Task: estimate the vdW-DF-cx result for rhombohedral lithium hexafluoroniobate [R-3] (remark: doubtful: it relaxed to a cell whose proportions differ from the given one's by over 8%).
Answer: calculated energy gap 5.37 eV

Task: estimate the PET-OMat-S (machine-learned potential) result for rhombohedral FeRh4Si2 [R-3m] (remark: without LO-TO splitting).
Answer: highest optical phonon frequency at Γ 310 cm^-1

Q: What does PBEsol give for rhombohedral MgLa2SiO6 [R-3] (biaxially strained by -2.4% in the (0001) plane)?
A: The volume per atom is 10.6 Å³/atom.

Q: What does CHGNet 0.3.0 (machine-learned potential) give for tetragonal Gd2BiO2 [I4/mmm] (biaxially strained by -2% in the (001) plane)?
A: The ΔE vs. the undeformed cell is 9.187 meV atom⁻¹ and the average in-plane normal stress (+ tensile, − compressive) is -3.513 GPa.

Q: What does r2SCAN give for tetragonal CrNi2Al [P4/mmm]?
A: The magnetic moment is 1.08 Bohr magnetons per atom.

Q: What does SCAN give for tetragonal Pt2NiGa [P4/mmm]?
A: The calculated energy gap is 0.00 eV.

Task: estimate the LDA (VWN) result for AuCu [Pm-3m].
Answer: near-Fermi-level density of states (DOS, window half-width ≈ 0.2 eV) 0.306 states/eV per atom and average electron speed at the Fermi level 10.77 10⁵ m/s

Task: estimate the PBEsol result for tetragonal Y2Mn3FeSi4 [P-4m2].
Answer: calculated energy gap 0.00 eV

Q: What does PBEsol+DMFT give for RbKMoCl4Br2 [C2] (+2.4% uniaxial strain along [001], other dimensions held)?
A: The maximum PM-phase persistent d-shell moment is 1.867 Bohr magnetons and the max. instantaneous d moment is 2.279 Bohr magnetons.

Task: estimate the MACE-MPA-0 (machine-learned potential) result for trigonal Mg6SSe4Te [P3m1] (remark: without LO-TO splitting).
Answer: highest optical phonon frequency at Γ 350 cm^-1

Task: estimate the r2SCAN result for monoclinic Cd3BeS2Te2 [Pm] (biaxially strained by -1.5% in the (001) plane).
Answer: reciprocal of the direction-averaged inverse hole effective mass 0.305 m₀, ΔE vs. the undeformed cell 3.900 meV atom⁻¹ and average in-plane normal stress (+ tensile, − compressive) -1.428 GPa

Task: estimate the r2SCAN result for hexagonal Zr3PtPdNiGa3 [P-62m].
Answer: theoretical density 9.217 g/cm3, ⟨dNN⟩ 2.630 Å, unit-cell parameter a 7.080 Å, unit-cell edge length c 6.997 Å and average distance from the Ga site to its 12 nearest neighbors 2.890 Å